First-principles data

With SevenNet-l3i5 (machine-learned potential), we obtain for Cu5AuSn2 (space group Amm2) (-0.75% biaxial strain in the (001) plane) a volume of 16 Å³ per atom.